First-principles data

- C$_{6}$H$_{16}$O$_{4}$P$_{2}$ (P$\bar{1}$), at p = 2 GPa: r2SCAN+D3(BJ) average electron effective mass 0.98 m₀
- gallium(III) sulfide (I4$_{1}$md), -1% [001] uniaxial strain: mTASK average electron effective mass 0.68 m₀
- B$_{2}$Al$_{5}$P$_{7}$ (R3m), at p = 6 GPa: r2SCAN average electron effective mass 0.38 m₀
- La3TaSe7 (Cmcm): r2SCAN average electron effective mass 0.41 m₀
- Cd$_{4}$OS$_{3}$ (Pmn2$_{1}$), +3% [100] uniaxial strain, lateral dimensions fixed: r2SCAN average electron effective mass 0.13 m₀
- Zn$_{3}$Ga$_{2}$Se$_{6}$ (R3), +2% (10$\bar{1}$0) biaxial strain, out-of-plane dimension fixed: PBEsol average electron effective mass 0.12 m₀
- 1T-HfSe2 (P-3m1): LDA average electron effective mass 0.42 m₀
- Cu$_{2}$InAlO$_{4}$ (P2/m), +1% (100) biaxial strain, out-of-plane dimension fixed: PBEsol+U average electron effective mass 0.46 m₀
- C$_{7}$H$_{5}$NO$_{5}$ (P$\bar{1}$), (100)-plane biaxial strain: +0.8%: r2SCAN+D3(BJ) (remark: doubtful) average electron effective mass 3.60 m₀
- Zr2PtS6 (C2/m), at 6 GPa: r2SCAN+D3(BJ) (remark: doubtful) average electron effective mass 1.28 m₀
- SiGe (P$\bar{6}$m2), (10$\bar{1}$0)-plane biaxial strain: -0.75%: TASK average electron effective mass 0.31 m₀
- Ge2N2O (Cmc21), +1.12% shear strain between [100] and [010]: LDA average electron effective mass 0.32 m₀
- Na2H4InO4Br (P4/nmm): HSE06 average electron effective mass 0.43 m₀
- ZrPt$_{2}$Se$_{5}$Te (Cm): rev-vdW-DF2 (remark: doubtful: the gap is so narrow that the bands may be inverted) average electron effective mass 0.51 m₀
- zinc metasilicate (Pnma), at the lattice parameters of ZnGeO$_{3}$: r2SCAN average electron effective mass 0.27 m₀
- Cs$_{2}$SnO$_{2}$ (P$\bar{1}$), at the lattice parameters of Cs$_{2}$PbO$_{2}$: r2SCAN average electron effective mass 0.81 m₀
- IrSeF (P3m1): r2SCAN+rVV10 (remark: doubtful) average electron effective mass 1.62 m₀
- C2Cl6Zn (P21/c), at 2 GPa: HLE17 average electron effective mass 1.51 m₀
- Li3UO4 (I4/mmm): r2SCAN (remark: doubtful) average electron effective mass 1.64 m₀
- Ag$_{2}$ZnCl$_{4}$ (Aem2): GFN1-xTB (tight binding) average electron effective mass 0.91 m₀
- Rb$_{2}$MgCaF$_{6}$ (Fm$\bar{3}$m): r2SCAN average electron effective mass 0.48 m₀
- InBN$_{2}$ (R3m): r2SCAN average electron effective mass 0.19 m₀
- Mg$_{5}$TeSe$_{4}$ (Immm): HSE06 (remark: doubtful) average electron effective mass 0.28 m₀
- zinc-blende beryllium sulfide, (111)-plane biaxial strain: -0.75%: mBJ average electron effective mass 0.40 m₀
- GeSiO$_{3}$ (P2/c): HSE06 average electron effective mass 1.41 m₀
- C10H24P2O4 (C2/m), -2% uniaxial strain along [001]: HSE06+D3(BJ) average electron effective mass 2.16 m₀
- CsH5P2O8 (P-1), +3% biaxial strain in the (100) plane: PBEsol average electron effective mass 0.51 m₀
- BeCd$_{2}$Te$_{2}$Se (Cm): PBEsol average electron effective mass 0.10 m₀
- C$_{6}$H$_{6}$INO (P2$_{1}$), at p = 1.5 GPa: r2SCAN+rVV10+SOC (remark: doubtful: the cell may not be fully relaxed) average electron effective mass 3.99 m₀
- C$_{7}$H$_{5}$As (Pc): HSE06+D3 average electron effective mass 2.02 m₀
- SbNO (I212121), -4.5% uniaxial strain along [001], other dimensions held: r2SCAN average electron effective mass 0.42 m₀
- B2 magnesium oxide, at p = 12 GPa: LMBJ average electron effective mass 0.39 m₀